| Crystal | Space group | System | Functional | Remark | top zone-centre optical mode [cm⁻¹] |
|---|---|---|---|---|---|
| GeSi5C5Sn | P3m1 | +1.6% biaxial strain in the (0001) plane, other dimensions held | PET-MAD-S 1.6 (machine-learned potential) | without LO-TO splitting | 892 |
| tetragonal Hg2SeTe | I-42d | - | DFT-PBEsol | without LO-TO splitting | 166 |